First-principles data

compound & system & method & remark & result \\
\hline
short-circuited LaNiO$_{3}$(001)/Hf$_{0.5}$Zr$_{0.5}$O$_{2}$(001)/LaNiO$_{3}$(001) capacitor with a polar Pca2_1 film and LaO-terminated electrodes & 8 cation planes thick, ordered alloy, cubic perovskite LaNiO3 strained to fit the film, abrupt single-domain model, polarization counted from cubic fluorite & r²SCAN+rVV10 & this method missed its lab check; the electrode is strained by up to 6.2%; an electrode reconstructed; includes any change in the interface's bonding & switching-induced shift of the electron injection barrier (P away from minus toward the electrode) 0.33 eV; thick-film-scaled change in the interfacial barrier E$_{C}$ − E$_{F}$ on ferroelectric switching (P away from minus toward the electrode) 0.35 eV; λ$_{eff}$ of the electrode/film interface 0.028 Å \\
a shorted capacitor of wurtzite AlN (0001) between Co(0001) electrodes & 8 cation planes thick, hcp Co strained to fit the film, abrupt single-domain model & RPBE on r²SCAN+rVV10 geometries & the same calculation in r2SCAN+rVV10 missed its lab check; an electrode reconstructed; includes any change in the interface's bonding & switching-induced shift of the electron injection barrier (P away from minus toward the electrode) -0.11 eV \\
ferroelectric Pca2_1 Hf$_{0.5}$Zr$_{0.5}$O$_{2}$(001) film sandwiched between W(110) electrodes under short-circuit conditions & 8 cation planes thick, ordered alloy, bcc W strained to fit the film, abrupt single-domain model, polarization counted from cubic fluorite, with Nb in place of all the outermost cations and 1/2 O added for each outermost cation at its top interface, at the bottom electrode & TASK on r²SCAN+rVV10 geometries & the same calculation in r2SCAN+rVV10 missed its lab check; includes any change in the interface's bonding & switching-induced shift of the electron injection barrier (P away from minus toward the electrode) -0.42 eV \\
w-Al$_{0.67}$Sc$_{0.33}$N(0001) capacitor (Mo(110) electrodes, shorted, V = 0) & 8 cation planes thick, ordered alloy with zigzag chains of the rarer cation, bcc Mo strained to fit the film, abrupt single-domain model, with 1 N added for each outermost cation at its top interface, at the top electrode & TASK on r²SCAN+rVV10 geometries & the same calculation in r2SCAN+rVV10 missed its lab check; an electrode reconstructed; includes any change in the interface's bonding & switching-induced shift of the electron injection barrier (P away from minus toward the electrode) 0.10 eV \\
short-circuited Cu(111)/HfO$_{2}$(111)/Cu(111) capacitor with the film in the ferroelectric Pca2_1 phase & single-domain slab with 6 cation planes, fcc copper strained to fit it, atomically abrupt interfaces, polarization measured from the cubic fluorite structure & LDA on r²SCAN+rVV10 geometries & the same calculation in r2SCAN+rVV10 missed its lab check; the electrode is strained by up to 6.2%; an electrode reconstructed; includes any change in the interface's bonding & switching-induced shift of the electron injection barrier (P away from minus toward the electrode) 0.16 eV \\
w-Al$_{0.67}$Sc$_{0.33}$N(0001) capacitor (W(110) electrodes, shorted, V = 0) & monodomain layer 6 cation planes thick, lower-fraction cation ordered into zigzag chains, abrupt junctions, bcc W strained to be commensurate with the layer & LDA on r²SCAN+rVV10 geometries & the same calculation in r2SCAN+rVV10 missed its lab check; the film is so thin that its interfaces distort its middle; includes any change in the interface's bonding & switching-induced shift of the electron injection barrier (P away from minus toward the electrode) -0.55 eV \\
a shorted capacitor of wurtzite AlN (0001) between NbO2-ended SrNbO3(001) electrodes & 8 cation planes thick, cubic perovskite SrNbO3 strained to fit the film, abrupt single-domain model & spin-polarized r²SCAN+rVV10 on geometries relaxed without spin & the same calculation in r2SCAN+rVV10 missed its lab check; the electrode is strained by up to 5.7%; an electrode reconstructed; includes any change in the interface's bonding & switching-induced shift of the electron injection barrier (P away from minus toward the electrode) 0.37 eV \\
a shorted capacitor of tetragonal (P4mm) BaTiO3 (001) between SrO-ended SrRuO3(001) electrodes & 17 cation planes thick, ending in TiO2, cubic perovskite SrRuO3 strained to fit the film, abrupt single-domain model, with Zr in place of all the outermost cations at its top interface, at the bottom electrode & r²SCAN+rVV10 & this method missed its lab check; a band edge is near the Fermi level in r2SCAN+rVV10, so carriers may spill into the film; includes any change in the interface's bonding & switching-induced shift of the electron injection barrier (P away from minus toward the electrode) 0.94 eV; thick-film-scaled change in the interfacial barrier E$_{C}$ − E$_{F}$ on ferroelectric switching (P away from minus toward the electrode) 1.21 eV; λ$_{eff}$ of the electrode/film interface 0.156 Å \\
a shorted capacitor of polar (Pca21) Hf0.5Zr0.5O2 (001) between Zr(0001) electrodes & 8 cation planes thick, ordered alloy, hcp Zr strained to fit the film, abrupt single-domain model, polarization counted from cubic fluorite & TASK on r²SCAN+rVV10 geometries & the same calculation in r2SCAN+rVV10 missed its lab check; the electrode is strained by up to 6.6%; an electrode reconstructed; includes any change in the interface's bonding & switching-induced shift of the electron injection barrier (P away from minus toward the electrode) -0.42 eV \\
ferroelectric Pca2_1 Hf$_{0.5}$Zr$_{0.5}$O$_{2}$(001) film sandwiched between Mo(110) electrodes under short-circuit conditions & 8 cation layers thick, ordered alloy under -1% biaxial strain, bcc Mo strained to match the film, abrupt interfaces, single domain, polarization relative to cubic fluorite & TASK on r²SCAN+rVV10 geometries & the same calculation in r2SCAN+rVV10 missed its lab check; includes any change in the interface's bonding & switching-induced shift of the electron injection barrier (P away from minus toward the electrode) 0.01 eV \\
short-circuited Ta(001)/Hf$_{0.5}$Zr$_{0.5}$O$_{2}$(001)/Ta(001) capacitor with the film in the ferroelectric Pca2_1 phase & t$_{FE}$ = 8 cation layers, cation-ordered, Ta (bcc) strained to the FE, abrupt interfaces, single domain, P referenced to Fm-3m fluorite & TASK on r²SCAN+rVV10 geometries & the same calculation in r2SCAN+rVV10 missed its lab check; includes any change in the interface's bonding & switching-induced shift of the electron injection barrier (P away from minus toward the electrode) 0.39 eV \\
a shorted capacitor of polar (Pca21) Hf0.5Zr0.5O2 (111) between Ru(0001) electrodes & 6 cation planes thick, ordered alloy, hcp Ru strained to fit the film, abrupt single-domain model, polarization counted from cubic fluorite, with 1/2 O removed and 1/2 N added for each outermost cation at its top interface, at the top electrode & TASK on r²SCAN+rVV10 geometries & the same calculation in r2SCAN+rVV10 missed its lab check; includes any change in the interface's bonding & switching-induced shift of the electron injection barrier (P away from minus toward the electrode) 0.06 eV \\
metal-ferroelectric-metal stack of (001)-oriented P4mm PbTiO$_{3}$ and Pt(001) electrodes at zero bias & 17 cation planes thick, ending in PbO, fcc Pt strained to fit the film, abrupt single-domain model, with La in place of all the outermost cations at its top interface, at the top electrode & TASK on r²SCAN+rVV10 geometries & the same calculation in r2SCAN+rVV10 missed its lab check; carriers spilled into the film in r2SCAN+rVV10, so barriers and fields reflect a pinned band edge, not the interface; a band edge is near the Fermi level in r2SCAN+rVV10, so carriers may spill into the film; includes any change in the interface's bonding & switching-induced shift of the electron injection barrier (P away from minus toward the electrode) 2.56 eV \\
WZ Al$_{0.67}$Sc$_{0.33}$N(0001) between B-terminated ZrB$_{2}$(0001) plates with no voltage across them & 8 cation layers thick, ordered alloy with zigzag minority-cation chains, AlB$_{2}$-type ZrB$_{2}$ strained to match the film, abrupt interfaces, single domain & TASK on r²SCAN+rVV10 geometries & the same calculation in r2SCAN+rVV10 missed its lab check; includes any change in the interface's bonding & switching-induced shift of the electron injection barrier (P away from minus toward the electrode) -1.20 eV \\
tetragonal-phase (P4mm) PbZr$_{0.5}$Ti$_{0.5}$O$_{3}$(001) with NiO$_{2}$-terminated LaNiO$_{3}$(001) top and bottom contacts shorted together & 17 cation planes thick, ending in PbO, ordered alloy, cubic perovskite LaNiO3 strained to fit the film, abrupt single-domain model & LDA on r²SCAN+rVV10 geometries & the same calculation in r2SCAN+rVV10 missed its lab check; the electrode is strained by up to 5.1%; sensitive to spin; carriers spilled into the film in r2SCAN+rVV10, so barriers and fields reflect a pinned band edge, not the interface; includes any change in the interface's bonding & switching-induced shift of the electron injection barrier (P away from minus toward the electrode) 1.03 eV \\
a shorted capacitor of wurtzite Al0.67Sc0.33N (0001) between Ta(110) electrodes & 8 cation planes thick, ordered alloy with zigzag chains of the rarer cation, bcc Ta strained to fit the film, single domain & RPBE on r²SCAN+rVV10 geometries & the same calculation in r2SCAN+rVV10 missed its lab check; the electrode is strained by up to 5.2%; an interface reacted; includes any change in the interface's bonding & switching-induced shift of the electron injection barrier (P away from minus toward the electrode) -0.08 eV \\
metal-ferroelectric-metal stack of (001)-oriented P4mm PbZr$_{0.5}$Ti$_{0.5}$O$_{3}$ and Pt(001) electrodes at zero bias & 17 cation planes thick, ending in PbO, ordered alloy, fcc Pt strained to fit the film, abrupt single-domain model & PBEsol on r²SCAN+rVV10 geometries & the same calculation in r2SCAN+rVV10 missed its lab check; includes any change in the interface's bonding & switching-induced shift of the electron injection barrier (P away from minus toward the electrode) 0.44 eV \\
a shorted capacitor of wurtzite Al0.67Sc0.33N (0001) between Zr(0001) electrodes & 8 cation planes thick, ordered alloy with zigzag chains of the rarer cation, hcp Zr strained to fit the film, single domain & PBEsol on r²SCAN+rVV10 geometries & the same calculation in r2SCAN+rVV10 missed its lab check; an interface reacted; a band edge may be pinned at the Fermi level; includes any change in the interface's bonding & switching-induced shift of the electron injection barrier (P away from minus toward the electrode) -0.06 eV \\
a shorted capacitor of tetragonal (P4mm) BaTiO3 (001) between Ir(001) electrodes & 17 cation planes thick, ending in TiO2, fcc Ir strained to fit the film, abrupt single-domain model & LDA on r²SCAN+rVV10 geometries & the same calculation in r2SCAN+rVV10 missed its lab check; carriers spilled into the film in r2SCAN+rVV10, so barriers and fields reflect a pinned band edge, not the interface; includes any change in the interface's bonding & switching-induced shift of the electron injection barrier (P away from minus toward the electrode) 0.57 eV \\
short-circuited TaC(111)/Pca2_1-Hf$_{0.5}$Zr$_{0.5}$O$_{2}$(001)/TaC(111) heterostructure with each electrode terminated by its Ta plane & 8 cation layers, ordered alloy, rock-salt TaC strained to match the film, abrupt interfaces, single domain, polarization referenced to cubic fluorite & PBEsol on r²SCAN+rVV10 geometries & the same calculation in r2SCAN+rVV10 missed its lab check; includes any change in the interface's bonding & switching-induced shift of the electron injection barrier (P away from minus toward the electrode) -0.53 eV \\
a shorted capacitor of polar (Pca21) Hf0.5Zr0.5O2 (001) between Ta-ended TaN(111) electrodes & 6 cation planes thick, ordered alloy, rock-salt TaN strained to fit the film, abrupt single-domain model, polarization counted from cubic fluorite & RPBE on r²SCAN+rVV10 geometries & the same calculation in r2SCAN+rVV10 missed its lab check; the film is so thin that its interfaces distort its middle; an electrode reconstructed; includes any change in the interface's bonding & switching-induced shift of the electron injection barrier (P away from minus toward the electrode) -0.55 eV \\
a shorted capacitor of wurtzite Al0.67Sc0.33N (0001) between Pt(111) electrodes & 8 cation planes thick, ordered alloy with zigzag chains of the rarer cation, fcc Pt strained to fit the film, abrupt single-domain model, with 1/3 H added for each outermost cation at its top interface, at the top electrode & spin-polarized r²SCAN+rVV10 on geometries relaxed without spin & the same calculation in r2SCAN+rVV10 missed its lab check; includes any change in the interface's bonding & switching-induced shift of the electron injection barrier (P away from minus toward the electrode) -0.14 eV \\
shorted thin-film capacitor of wurtzite-structured AlN(0001) with Ti-terminated TiC(111) as top and bottom electrodes & single-domain slab with 8 cation planes, TiC in the NaCl structure strained to fit it, atomically abrupt interfaces & PBEsol on r²SCAN+rVV10 geometries & the same calculation in r2SCAN+rVV10 missed its lab check; includes any change in the interface's bonding & switching-induced shift of the electron injection barrier (P away from minus toward the electrode) -0.73 eV \\
metal-ferroelectric-metal stack of (001)-oriented P4mm PbTiO$_{3}$ and V(001) electrodes at zero bias & 17 cation planes with TiO$_{2}$ outermost, V in the bcc structure strained to the film's in-plane cell, sharp-interface monodomain model & spin-polarized r²SCAN+rVV10 on geometries relaxed without spin & the same calculation in r2SCAN+rVV10 missed its lab check; the electrode is strained by up to 7.9%; sensitive to the k-mesh; carriers spilled into the film in r2SCAN+rVV10, so barriers and fields reflect a pinned band edge, not the interface; includes any change in the interface's bonding & switching-induced shift of the electron injection barrier (P away from minus toward the electrode) 0.23 eV \\
metal-ferroelectric-metal stack of (001)-oriented P4mm BaTiO$_{3}$ and Pt(001) electrodes at zero bias & 17 cation planes thick, ending in BaO, at -3% biaxial strain, fcc Pt strained to fit the film, single domain & PBEsol with a finer k-mesh on r²SCAN+rVV10 geometries & the same calculation in r2SCAN+rVV10 missed its lab check; an interface reacted; includes any change in the interface's bonding & switching-induced shift of the electron injection barrier (P away from minus toward the electrode) -0.33 eV \\
ferroelectric Pca2_1 ZrO$_{2}$(111) film sandwiched between Ti(0001) electrodes under short-circuit conditions & 6 cation planes thick, hcp Ti strained to fit the film, single domain, polarization counted from cubic fluorite & PBEsol with a finer k-mesh on r²SCAN+rVV10 geometries & the same calculation in r2SCAN+rVV10 missed its lab check; the electrode is strained by up to 7.4%; an electrode reconstructed; an interface reacted; includes any change in the interface's bonding & switching-induced shift of the electron injection barrier (P away from minus toward the electrode) -0.08 eV \\
w-Al$_{0.67}$Sc$_{0.33}$N(0001) capacitor (Al(111) electrodes, shorted, V = 0) & 8 cation planes thick, ordered alloy with zigzag chains of the rarer cation, fcc Al strained to fit the film, abrupt single-domain model, with 1/3 O added for each outermost cation at its top interface, at the bottom electrode & RPBE on r²SCAN+rVV10 geometries & the same calculation in r2SCAN+rVV10 missed its lab check; an electrode reconstructed; includes any change in the interface's bonding & switching-induced shift of the electron injection barrier (P away from minus toward the electrode) -0.08 eV \\
a shorted capacitor of polar (Pca21) HfO2 (001) between Nb(110) electrodes & 8 cation planes thick, bcc Nb strained to fit the film, abrupt single-domain model, polarization counted from cubic fluorite & RPBE on r²SCAN+rVV10 geometries & the same calculation in r2SCAN+rVV10 missed its lab check; includes any change in the interface's bonding & switching-induced shift of the electron injection barrier (P away from minus toward the electrode) -0.23 eV \\
ferroelectric Pca2_1 Hf$_{0.5}$Zr$_{0.5}$O$_{2}$(001) film sandwiched between Cu(110) electrodes under short-circuit conditions & 8 cation planes in the ordered alloy film, lattice mismatch taken up by straining the fcc copper, sharp-interface monodomain model, polarization relative to the cubic fluorite parent & r²SCAN+rVV10 & this method missed its lab check; includes any change in the interface's bonding & switching-induced shift of the electron injection barrier (P away from minus toward the electrode) -0.14 eV; thick-film-scaled change in the interfacial barrier E$_{C}$ − E$_{F}$ on ferroelectric switching (P away from minus toward the electrode) -0.13 eV; λ$_{eff}$ of the electrode/film interface -0.011 Å \\
shorted Hf$_{0.5}$Zr$_{0.5}$O$_{2}$ FeCAP (Pca21 phase, (001) orientation) with CoAl(110) on both sides & film thickness 8 cation planes, chemically ordered alloy, CsCl-structured CoAl strained in-plane to match the film, atomically sharp interfaces, single-domain state, P measured from cubic fluorite & r²SCAN+rVV10 & this method missed its lab check; the electrode is strained by up to 6.9%; sensitive to spin; includes any change in the interface's bonding & switching-induced shift of the electron injection barrier (P away from minus toward the electrode) -0.85 eV; thick-film-scaled change in the interfacial barrier E$_{C}$ − E$_{F}$ on ferroelectric switching (P away from minus toward the electrode) -0.69 eV; λ$_{eff}$ of the electrode/film interface -0.056 Å \\
a shorted capacitor of polar (Pca21) HfO2 (001) between VO2-ended SrVO3(001) electrodes & 8 cation planes thick, cubic perovskite SrVO3 strained to fit the film, abrupt single-domain model, polarization counted from cubic fluorite & PBEsol on r²SCAN+rVV10 geometries & the same calculation in r2SCAN+rVV10 missed its lab check; the electrode is strained by up to 7.2%; an electrode reconstructed; sensitive to spin; includes any change in the interface's bonding & switching-induced shift of the electron injection barrier (P away from minus toward the electrode) -0.57 eV \\
ferroelectric Pca2_1 Hf$_{0.5}$Zr$_{0.5}$O$_{2}$(001) film sandwiched between Ir(110) electrodes under short-circuit conditions & 8 cation planes in the ordered alloy film, lattice mismatch taken up by straining the fcc iridium, sharp-interface monodomain model, polarization relative to the cubic fluorite parent & TASK on r²SCAN+rVV10 geometries & the same calculation in r2SCAN+rVV10 missed its lab check; includes any change in the interface's bonding & switching-induced shift of the electron injection barrier (P away from minus toward the electrode) -0.12 eV \\